| crystal | symmetry | case | method | remark | result |
|---|---|---|---|---|---|
| Sn$_3$S$_4$Se$_2$ | Cm, #8 | - | r²SCAN+D3(BJ) | - | lattice parameter a 19.28 angstrom; lattice constant b 3.717 angstrom; c-axis lattice parameter 6.059 angstrom; density 4.911 g cm⁻³; mean distance to the closest neighbouring atom 2.599 angstrom; ∠(a, c) of the conventional cell 90.05 ° |
| Ba$_2$O | P4/nmm, #129 | - | DFT (PBEsol) | doubtful | lattice parameter a 5.054 angstrom; mean distance to the closest neighbouring atom 2.497 angstrom |
| Ga$_7$P$_3$As$_3$Sb | R3m, #160 | - | r2SCAN meta-GGA | - | lattice parameter a 3.987 angstrom; c-axis lattice parameter 68.52 angstrom; density 4.897 g cm⁻³; mean distance to the closest neighbouring atom 2.412 angstrom |
| Sc3RuGaAl2Ge2 | Amm2 | - | r2SCAN meta-GGA | - | lattice parameter a 4.081 angstrom; lattice constant b 11.49 angstrom; c-axis lattice parameter 6.672 angstrom; density 5.361 g cm⁻³; mean distance to the closest neighbouring atom 2.647 angstrom |
| W$_5$Mo$_4$ | I4/mmm, #139 | - | r2SCAN meta-GGA | - | lattice parameter a 9.481 angstrom; c-axis lattice parameter 3.162 angstrom; density 15.23 g cm⁻³; mean distance to the closest neighbouring atom 2.736 angstrom; min. Mo–1NN distance 2.736 angstrom; longest Mo–neighbour distance in the first coordination sphere 2.738 angstrom |
| HfSn$_2$GeO$_8$ | Cmm2, #35 | - | r2SCAN meta-GGA | - | lattice parameter a 6.621 angstrom; lattice constant b 6.662 angstrom; c-axis lattice parameter 6.256 angstrom; density 7.420 g cm⁻³; mean distance to the closest neighbouring atom 1.968 angstrom |
| InSnSb | P6$_3$mc, #186 | uniaxial strain ε = +1.2% along [0001] | r2SCAN meta-GGA | - | lattice parameter a 4.295 angstrom; c-axis lattice parameter 11.31 angstrom; density 6.531 g cm⁻³; mean distance to the closest neighbouring atom 3.042 angstrom; min. In–1NN distance 3.136 angstrom; longest In–neighbour distance in the first coordination sphere 3.220 angstrom |
| Sr2CuO2Se | P4/mmm | - | r2SCAN meta-GGA | - | lattice parameter a 3.911 angstrom; c-axis lattice parameter 6.954 angstrom; density 5.461 g cm⁻³; mean distance to the closest neighbouring atom 2.387 angstrom; average bond length from Sr to its 4 closest atoms 2.581 angstrom |
| CuPt-ordered GaP$_{0.5}$As$_{0.5}$ | - | - | r2SCAN meta-GGA | - | lattice parameter a 3.930 angstrom; c-axis lattice parameter 19.27 angstrom; density 4.743 g cm⁻³; mean distance to the closest neighbouring atom 2.384 angstrom |
| Na$_2$MgZrSe$_4$ | P2/m, #10 | (010) biaxial strain, ε = -0.5% | r2SCAN meta-GGA | - | lattice parameter a 6.786 angstrom; lattice constant b 3.946 angstrom; c-axis lattice parameter 7.199 angstrom; density 4.330 g cm⁻³; mean distance to the closest neighbouring atom 2.765 angstrom; min. Se–1NN distance 2.681 angstrom |
| Ta3TiC4 | Pmmm | - | r2SCAN meta-GGA | - | lattice parameter a 3.133 angstrom; lattice constant b 4.436 angstrom; c-axis lattice parameter 6.265 angstrom; density 12.18 g cm⁻³; mean distance to the closest neighbouring atom 2.204 angstrom |
| GdFe$_2$ | F-43m, #216 | - | DFT (PBEsol) | - | lattice parameter a 7.125 angstrom; density 9.876 g cm⁻³; mean distance to the closest neighbouring atom 2.662 angstrom |